First-principles data

With r²SCAN, we obtain for interstitial arsenic (As_i) diffusion in zinc-blende GaP in F-43m, cubic (path: the lowest for long-range travel, charge +1) (remark: a rival form or path lies close; not checked against measurements) a migration barrier at a hydrostatic volumetric strain of -1.5% of 0.861 eV, a migration barrier at a hydrostatic volumetric strain of +1.5% of 0.885 eV, a diffusion barrier with +2% equibiaxial strain applied in the (001) plane (most favourable orientation) of 1.006 eV and a diffusion barrier for the most favourable orientation under uniaxial [110] loading, strain +1% of 0.866 eV.